Q: What does HSE06 hybrid DFT give for the (112̄0) surface plane of Sn₂V₄Nb₃ (P3̄m1, #164) (t_film = 4.5 Å)?
A: The electronic density of states near the Fermi level (within about 0.2 eV) is 0.732 states/eV per atom.

Task: estimate the DFT (PBEsol) result for the (110) surface plane of Pd₂Mo (Cmcm, #63) (t_film = 8.3 Å).
Answer: electronic density of states near the Fermi level (within about 0.2 eV) 1.062 states/eV per atom

Q: What does r2SCAN+SOC give for Cu₂Pt₃ (P3̄m1, #164)?
A: The electronic density of states near the Fermi level (within about 0.2 eV) is 0.717 states/eV per atom.

Q: What does DFT (PBEsol) give for the (11-20) surface of Co2AgCu (R3m) (5.2 Å film)?
A: The electronic density of states near the Fermi level (within about 0.2 eV) is 0.806 states/eV per atom, the spin polarization ratio near the Fermi energy is -53.49 % and the maximum local spin moment is 1.854 Bohr magnetons.

Q: What does HSE06 hybrid DFT give for the (100) surface plane of Al₃CuPt₄ (Fmmm, #69) (t_film = 4.0 Å)?
A: The electronic density of states near the Fermi level (within about 0.2 eV) is 0.357 states/eV per atom.

Task: estimate the r2SCAN+SOC result for the (100) surface plane of Ti₅Ge (Cmmm, #65) (t_film = 5.8 Å).
Answer: electronic density of states near the Fermi level (within about 0.2 eV) 1.119 states/eV per atom

Q: What does r2SCAN meta-GGA give for the (10-10) surface of C14 TiZn2 (P63/mmc) (13.0 Å film)?
A: The electronic density of states near the Fermi level (within about 0.2 eV) is 0.450 states/eV per atom, the spin polarization ratio near the Fermi energy is 14.35 % and the maximum local spin moment is 1.210 Bohr magnetons.

Q: What does DFT (PBEsol) give for palladium monotelluride (R3m, #160)?
A: The electronic density of states near the Fermi level (within about 0.2 eV) is 0.440 states/eV per atom.

Task: estimate the HSE06 hybrid DFT result for InNbTi₂ (P4/mmm, #123).
Answer: electronic density of states near the Fermi level (within about 0.2 eV) 0.666 states/eV per atom and mean magnitude of the group velocity on the Fermi surface 4.331 10⁵ m/s

Task: estimate the HSE06 hybrid DFT result for the (101) surface of LaNi4Ge2 (I4/mcm) (5.2 Å film).
Answer: electronic density of states near the Fermi level (within about 0.2 eV) 0.416 states/eV per atom

Q: What does HISS give for the (100) surface plane of CoScC₂ (P4/nmm, #129) (t_film = 15.0 Å)?
A: The electronic density of states near the Fermi level (within about 0.2 eV) is 0.113 states/eV per atom.

Q: What does HSE03+SOC give for Cr₂WTa (Fm3̄m, #225)?
A: The electronic density of states near the Fermi level (within about 0.2 eV) is 0.444 states/eV per atom and the mean magnitude of the group velocity on the Fermi surface is 5.412 10⁵ m/s.

Q: What does r2SCAN meta-GGA give for the (101) surface of AuAgIn4 (P4/mmm) (11.3 Å film)?
A: The electronic density of states near the Fermi level (within about 0.2 eV) is 0.456 states/eV per atom.

Task: estimate the HSE06 hybrid DFT result for the (100) surface plane of RhNb (Pmma, #51) (t_film = 13.6 Å).
Answer: electronic density of states near the Fermi level (within about 0.2 eV) 0.583 states/eV per atom

Q: What does DFT-LDA give for the (11-20) surface of TiCrAlC (P-6m2) (7.3 Å film)?
A: The electronic density of states near the Fermi level (within about 0.2 eV) is 0.903 states/eV per atom, the spin polarization ratio near the Fermi energy is 0.16 % and the maximum local spin moment is 0.105 Bohr magnetons.

Q: What does HSE06 hybrid DFT give for the (010) surface plane of Ni₃Te₂Se₄ (C2/m, #12) (t_film = 5.5 Å)?
A: The electronic density of states near the Fermi level (within about 0.2 eV) is 0.439 states/eV per atom.

Q: What does HISS give for the (101̄0) surface plane of Zn₃Au₂PdZr₃ (P6̄2m, #189) (t_film = 6.4 Å)?
A: The electronic density of states near the Fermi level (within about 0.2 eV) is 0.689 states/eV per atom.

Q: What does HSE12 give for the (001) surface plane of Ga₆Mn₅ (Immm, #71) (t_film = 17.7 Å)?
A: The electronic density of states near the Fermi level (within about 0.2 eV) is 0.268 states/eV per atom, the spin polarization ratio near the Fermi energy is -24.09 % and the maximum local spin moment is 4.328 Bohr magnetons.

Q: What does r2SCAN+rVV10 give for the (112̄0) surface plane of Y₂SiSe (R3̄m, #166) (t_film = 6.1 Å)?
A: The electronic density of states near the Fermi level (within about 0.2 eV) is 0.732 states/eV per atom.

Q: What does AM05 give for a (100)-oriented film of AlZnZr₂ (film thickness ca. 11 Å, Miller indices {110} in the underlying tetragonal lattice, In substitution at the outermost Al positions)?
A: The electronic density of states near the Fermi level (within about 0.2 eV) is 0.915 states/eV per atom.

Q: What does r2SCAN meta-GGA give for the (010) surface plane of TiZr₂N₂ (C2/m, #12) (t_film = 9.2 Å)?
A: The electronic density of states near the Fermi level (within about 0.2 eV) is 0.455 states/eV per atom.

Task: estimate the r2SCAN meta-GGA result for a (100)-oriented film of Ni₂CoTa (approximately 7 Å thick, with Mn on the outermost Co sites).
Answer: electronic density of states near the Fermi level (within about 0.2 eV) 0.672 states/eV per atom, spin polarization ratio near the Fermi energy 2.48 % and maximum local spin moment 4.105 Bohr magnetons

Q: What does r2SCAN meta-GGA give for CoSc₅ (C2/m, #12)?
A: The electronic density of states near the Fermi level (within about 0.2 eV) is 1.200 states/eV per atom.

Task: estimate the r2SCAN+SOC result for Pt2CuGa (I4/mmm).
Answer: electronic density of states near the Fermi level (within about 0.2 eV) 0.248 states/eV per atom and mean magnitude of the group velocity on the Fermi surface 9.473 10⁵ m/s